Task: estimate the RPBE on r²SCAN+rVV10 geometries result for a wurtzite Al0.67Sc0.33N(0001) film sandwiched between two Pt(111) electrodes under short-circuit boundary conditions (8 cation planes thick, ordered alloy with zigzag chains of the rarer cation, fcc Pt strained to fit the film, abrupt single-domain model, with Ti in place of the metal of the electrode's first plane at its top interface, at the top electrode) (remark: the same calculation in r2SCAN+rVV10 missed its lab check; an electrode reconstructed; includes any change in the interface's bonding).
Answer: Φ_n(P away from electrode) − Φ_n(P toward electrode) -0.22 eV

Task: estimate the r2SCAN meta-GGA result for Ge segregant at the O-terminated Rh(111)/SiO2(0001) coincidence interface (SiO2 as α-quartz) (solute occupying the most open Rh site, one per 0.81 nm², surface cells matched 13:4, rotated by 13.9°, SiO2 strained -1.5% and -1.5%) (remark: not checked against measurements; an idealized interface, with no sites tried inside the SiO2; may depend strongly on the coverage).
Answer: energy of the segregated solute minus that of the solute on a substitutional site in bulk Rh -0.75 eV

Q: What does HSE06 hybrid DFT give for a Ti atom occupying a Ga lattice site (TiGa) in zinc-blende GaP (charge 0, spin 1/2, about D2 symmetry, nucleus: Ga with 4 P at 2.36 to 2.37 Å, 3.88 Å from the atom with the most spin, mean of 4 alike) (remark: the isotropic part lacks core polarization)?
A: The isotropic hf interaction constant a of ⁶⁹Ga is 2.68 MHz and the Ga-69 dipolar hyperfine constant A_dip (A∥ = A_iso + 2A_dip) is -0.41 MHz.

Q: What does PBEsol ΔSCF on r²SCAN+rVV10 geometries give for an N atom (in a molecule with no bond to the surface; bonded to 2 C and Si; one of 2 alike) of intact adsorbed SiMe2(NMe2)2 on Ru(0001), with a full layer of H in fcc hollows (coverage 0.99 per nm²) (remark: not checked against measurements; at best metastable, as a reacted form is lower; the hole is probably overscreened in this small cell)?
A: The work-function-corrected N 1s BE shift (adsorbate-free surface Φ added) relative to N bonded to 2 C and Si in gas-phase Me2Si(NMe2)2 is -0.50 eV.

Q: What does HSE06 hybrid DFT give for a Mn atom occupying a Si lattice site (MnSi) in Si2N2O (Cmc2_1, #36) (charge 0, spin 3/2, about C1 symmetry, nucleus: Mn with 1 O at 1.77 Å and 3 N at 1.81 to 1.84 Å, part of the defect and with the most spin)?
A: The N↑ − N↓ in the atom's Voronoi cell is 2.850 electrons, the net s-electron spin within the atom's projector augmented-wave sphere is 0.016 electrons, the p-orbital spin population in the atom's PAW sphere is 0.031 electrons and the N_d↑ − N_d↓ in the atom's PAW sphere is 2.776 electrons.

Task: estimate the r²SCAN molecular dynamics result for one impact of a neutral 25 eV Ar atom on bare (-111)-oriented monoclinic HfO2 surface (polar angle 75° from the surface normal, flight line 1.67 Å from Hf 0.9 Å down from the top and 1.94 Å from O 0.4 Å down from the top, slab temperature 0 K, depth = distance below the highest host atom, negative if above) (remark: the total energy wasn't well conserved; one trajectory, not a mean).
Answer: net potential-energy increase ΔE_p after 1.2 fs -0.02 eV, net potential-energy increase ΔE_p after 7.1 fs -0.04 eV, net potential-energy increase ΔE_p after 13 fs -0.04 eV, net potential-energy increase ΔE_p after 18.9 fs -0.02 eV, net potential-energy increase ΔE_p after 24.8 fs 0.03 eV and net potential-energy increase ΔE_p after 30.7 fs 0.07 eV

Q: What does CCSD(T)//ωB97X-D3(BJ) give for the gas-phase dissociation Si(OH)(OMe)3 → Si(OH)(OMe)2 + OCH3 (remark: not checked against measurements)?
A: The bond dissociation energy at 0 K is 5.42 eV.

Task: estimate the HSE06 hybrid DFT result for La on Al's site next to Y on Al's site in alpha-Al2O3 (R-3c) (charge +1, spin 1/2, about C1 symmetry, nucleus: O with 4 Al at 1.82 to 1.98 Å, 2.76 Å from the atom with the most spin).
Answer: isotropic part of the ¹⁷O hyperfine tensor -3.25 MHz, anisotropic ¹⁷O hyperfine coupling constant b (A∥ = a + 2b) -3.69 MHz, ¹⁷O C_Q 2.32 MHz, asymmetry of the EFG tensor 0.42, N↑ − N↓ in the atom's Voronoi cell 0.019 electrons and net s-electron spin within the atom's projector augmented-wave sphere 0.001 electrons

Task: estimate the B3LYP-D4/C-PCM result for the third transition state in the aqueous cleavage of the Si-O bond of SiF3-OZr(OH)3 (a cluster model of a silicate of Zr) by OH⁻ (3 further explicit waters, etchant at 1 mol/L, associative path; at this point: Si-O forms and H transfer).
Answer: Si–O distance to the leaving group 1.747 Å, magnitude of the imaginary vibrational frequency 76 cm-1, Si···O distance for the bond being formed 3.102 Å and angle between the forming bond and the leaving-group bond 80 deg

Q: What does r²SCAN+rVV10 give for Cl-covered In0.5Ga0.5As(110) at a coverage of 8.2 Cl atoms/nm², starting from the clean surface (cell area 1.46 nm²) (remark: a rebuilt layer, which a real surface needn't reach; the alloy is an ordered stand-in)?
A: The back bonds broken per computational cell is 13.

Task: estimate the binary-encounter-Bethe (BEB) theory on G0W0 levels//ωB97X-D3(BJ) result for gaseous VOCl2 (name: dichlorooxovanadium) (remark: not checked against measurements).
Answer: total electron-impact ionization cross section Q_ion(100 eV) 11.1 Å², total electron-impact ionization cross section Q_ion(200 eV) 9.01 Å², total electron-impact ionization cross section Q_ion(500 eV) 5.42 Å² and total electron-impact ionization cross section Q_ion(1000 eV) 3.32 Å²

Task: estimate the r²SCAN+rVV10 result for a monolayer of MgCl2 sliding over an identically oriented PtSe2 monolayer from the AbC AbC to the AbC BcA arrangement (stacking notation starts at the bottom, capitals mark anions, common in-plane lattice imposed on the layers) (remark: not checked against measurements).
Answer: a 3.661 Å, equibiaxial strain in the PtSe2 layer -0.70 %, equibiaxial strain in the MgCl2 layer 1.35 %, change in the electrostatic potential jump, upper minus lower vacuum -60.9 mV, half the magnitude of the change in 2D out-of-plane polarization on switching 0.270 pC/m and interlayer binding energy (in AbC BcA stacking) 13.16 meV/Å²